r²SCAN+U+rVV10 shifted to the HSE06 gap gives vacancy-ordered double perovskite WCs2Cl6 a RI (long-wavelength limit) of 1.90, a clamped-ion dielectric permittivity ε(∞) of 3.62, an optical constant n at 589 nm of 1.97, a direct absorption onset at α = 1 μm⁻¹ of 1.62 eV, a computed onset energy in excess of the band gap E_g of 0.19 eV and a direct absorption onset at α = 10 μm⁻¹ of 3.35 eV. r²SCAN+rVV10 shifted to the HSE06 gap predicts that monoclinic Sc2K3SbTe6 (No. 12) has a RI (long-wavelength limit) of 2.88, a clamped-ion dielectric permittivity ε(∞) of 8.31, an optical constant n at 589 nm of 3.65, a birefringence Δn at long wavelengths of 0.387, a double refraction for 589 nm light of 1.047 and a direct absorption onset at α = 1 μm⁻¹ of 2.29 eV. r²SCAN+rVV10 shifted to the HSE06 gap gives monoclinic C12S2Cl10 (No. 15) a RI (long-wavelength limit) of 1.95, a clamped-ion dielectric permittivity ε(∞) of 3.81, an optical constant n at 589 nm of 2.02, a birefringence Δn at long wavelengths of 0.364, a double refraction for 589 nm light of 0.420 and an Abbe's number of 17. r²SCAN+rVV10 shifted to the HSE06 gap gives monoclinic C6H6Br2Cl2CuN4 (No. 15) a RI (long-wavelength limit) of 1.79, a clamped-ion dielectric permittivity ε(∞) of 3.22, an optical constant n at 589 nm of 1.87, a birefringence Δn at long wavelengths of 0.094, a double refraction for 589 nm light of 0.181 and a direct absorption onset at α = 1 μm⁻¹ of 2.71 eV. r²SCAN+U shifted to the HSE06 gap predicts that monoclinic Mo2MnBa3O9 (No. 5) has a RI (long-wavelength limit) of 2.41, a clamped-ion dielectric permittivity ε(∞) of 5.79, an optical constant n at 589 nm of 2.08, a birefringence Δn at long wavelengths of 0.058, a double refraction for 589 nm light of 0.206 and a direct absorption onset at α = 1 μm⁻¹ of 1.77 eV. r²SCAN+rVV10 shifted to the HSE06 gap gives orthorhombic Pu2CsCl7 (No. 65) a RI (long-wavelength limit) of 1.70, a clamped-ion dielectric permittivity ε(∞) of 2.89, an optical constant n at 589 nm of 1.72, a birefringence Δn at long wavelengths of 0.025, a double refraction for 589 nm light of 0.030 and an Abbe's number of 40. Experimentally, Pu2CsCl7 (phase not stated) has a refractive index of 1.85 (at 589 nm). r²SCAN shifted to the HSE06 gap predicts that monoclinic V3AuO9 (No. 15) has a RI (long-wavelength limit) of 2.10, a clamped-ion dielectric permittivity ε(∞) of 4.41, an optical constant n at 589 nm of 2.21, a birefringence Δn at long wavelengths of 0.187, a double refraction for 589 nm light of 0.222 and an Abbe's number of 12. r²SCAN+U shifted to the HSE06 gap predicts that monoclinic TaCrO4 (No. 13) has a RI (long-wavelength limit) of 2.20, a clamped-ion dielectric permittivity ε(∞) of 4.84, an optical constant n at 589 nm of 2.26, a birefringence Δn at long wavelengths of 0.071, a double refraction for 589 nm light of 0.075 and an Abbe's number of 29. r²SCAN+rVV10 shifted to the HSE06 gap gives AgTlAt2 (I4/mcm) a RI (long-wavelength limit) of 2.73, a clamped-ion dielectric permittivity ε(∞) of 7.48, an optical constant n at 589 nm of 3.10, a birefringence Δn at long wavelengths of 0.040, a double refraction for 589 nm light of 0.052 and a direct absorption onset at α = 1 μm⁻¹ of 1.98 eV. r²SCAN shifted to the HSE06 gap predicts that monoclinic BaP3NO11 (No. 14) has a RI (long-wavelength limit) of 1.56, a clamped-ion dielectric permittivity ε(∞) of 2.43, an optical constant n at 589 nm of 1.58, a birefringence Δn at long wavelengths of 0.134, a double refraction for 589 nm light of 0.149 and an Abbe's number of 45. r²SCAN shifted to the HSE06 gap gives NaVCl2F4 (C2/m) a RI (long-wavelength limit) of 1.83, a clamped-ion dielectric permittivity ε(∞) of 3.34, an optical constant n at 589 nm of 2.07, a birefringence Δn at long wavelengths of 0.538, a double refraction for 589 nm light of 0.943 and a direct absorption onset at α = 1 μm⁻¹ of 2.63 eV. r²SCAN shifted to the HSE06 gap gives rhombohedral Ru3Ta2Si2 (No. 160) a RI (long-wavelength limit) of 4.45, a clamped-ion dielectric permittivity ε(∞) of 19.8, an optical constant n at 589 nm of 5.84, a birefringence Δn at long wavelengths of 0.099, a double refraction for 589 nm light of 0.252 and a direct absorption onset at α = 1 μm⁻¹ of 1.69 eV. r²SCAN shifted to the HSE06 gap predicts that rhombohedral Bi2SrLi4 (No. 166) has a RI (long-wavelength limit) of 3.10, a clamped-ion dielectric permittivity ε(∞) of 9.59, an optical constant n at 589 nm of 4.20, a birefringence Δn at long wavelengths of 0.068, a double refraction for 589 nm light of 0.279 and a direct absorption onset at α = 1 μm⁻¹ of 1.51 eV. r²SCAN+U+rVV10 shifted to the HSE06 gap predicts that trigonal CrHgSbCl6 (No. 149) has a RI (long-wavelength limit) of 2.01, a clamped-ion dielectric permittivity ε(∞) of 4.04, an optical constant n at 589 nm of 2.35, a birefringence Δn at long wavelengths of 0.008, a double refraction for 589 nm light of 0.235 and a direct absorption onset at α = 1 μm⁻¹ of 2.16 eV. r²SCAN shifted to the HSE06 gap gives cubic Au3Lu3Sb4 (No. 220) a RI (long-wavelength limit) of 4.67, a clamped-ion dielectric permittivity ε(∞) of 21.8, an optical constant n at 589 nm of 5.14, a direct absorption onset at α = 1 μm⁻¹ of 1.27 eV, a computed onset energy in excess of the band gap E_g of 0.29 eV and a direct absorption onset at α = 10 μm⁻¹ of 1.59 eV. r²SCAN shifted to the HSE06 gap predicts that orthorhombic Fe3Sr2O3Se2 (No. 55) has a RI (long-wavelength limit) of 2.33, a clamped-ion dielectric permittivity ε(∞) of 5.43, an optical constant n at 589 nm of 2.44, a birefringence Δn at long wavelengths of 0.048, a double refraction for 589 nm light of 0.065 and an Abbe's number of 15. r²SCAN+rVV10 shifted to the HSE06 gap predicts that PbO (I4/m) has a RI (long-wavelength limit) of 2.33, a clamped-ion dielectric permittivity ε(∞) of 5.45, an optical constant n at 589 nm of 2.54, a birefringence Δn at long wavelengths of 0.018, a double refraction for 589 nm light of 0.069 and a direct absorption onset at α = 1 μm⁻¹ of 2.49 eV. Experiment gives PbO (litharge, P4/nmm) a refractive index of 2.61 (average index, visible). Experiment gives PbO (massicot, Pbcm) a size of the birefringence of 0.2. r²SCAN+U shifted to the HSE06 gap gives Mg2Mn3O8 (P63mc) a RI (long-wavelength limit) of 2.24, a clamped-ion dielectric permittivity ε(∞) of 5.01, an optical constant n at 589 nm of 2.34, a birefringence Δn at long wavelengths of 0.223, a double refraction for 589 nm light of 0.250 and an Abbe's number of 15. r²SCAN shifted to the HSE06 gap gives GaRhF6 (R-3) a RI (long-wavelength limit) of 1.66, a clamped-ion dielectric permittivity ε(∞) of 2.75, an optical constant n at 589 nm of 1.68, a birefringence Δn at long wavelengths of 0.014, a double refraction for 589 nm light of 0.018 and an Abbe's number of 38. r²SCAN shifted to the HSE06 gap gives NaGdPdO3 (C2/m) a RI (long-wavelength limit) of 2.25, a clamped-ion dielectric permittivity ε(∞) of 5.04, an optical constant n at 589 nm of 2.38, a birefringence Δn at long wavelengths of 0.343, a double refraction for 589 nm light of 0.470 and a direct absorption onset at α = 1 μm⁻¹ of 2.88 eV. r²SCAN+rVV10 shifted to the HSE06 gap predicts that orthorhombic EuKI3 (No. 63) has a RI (long-wavelength limit) of 1.82, a clamped-ion dielectric permittivity ε(∞) of 3.32, an optical constant n at 589 nm of 1.87, a birefringence Δn at long wavelengths of 0.027, a double refraction for 589 nm light of 0.041 and an Abbe's number of 23. r²SCAN+rVV10 shifted to the HSE06 gap predicts that monoclinic CH8N3O3P (No. 4) has a RI (long-wavelength limit) of 1.57, a clamped-ion dielectric permittivity ε(∞) of 2.47, an optical constant n at 589 nm of 1.59, a birefringence Δn at long wavelengths of 0.102, a double refraction for 589 nm light of 0.107 and an Abbe's number of 58. r²SCAN+rVV10 shifted to the HSE06 gap predicts that InTeBr (P21/c) has a RI (long-wavelength limit) of 2.46, a clamped-ion dielectric permittivity ε(∞) of 6.07, an optical constant n at 589 nm of 2.71, a birefringence Δn at long wavelengths of 0.153, a double refraction for 589 nm light of 0.203 and a direct absorption onset at α = 1 μm⁻¹ of 2.64 eV. r²SCAN+rVV10 shifted to the HSE06 gap predicts that tetragonal InTlCl2 (No. 99) has a RI (long-wavelength limit) of 2.28, a clamped-ion dielectric permittivity ε(∞) of 5.22, an optical constant n at 589 nm of 2.47, a birefringence Δn at long wavelengths of 0.008, a double refraction for 589 nm light of 0.008 and an Abbe's number of 6.8.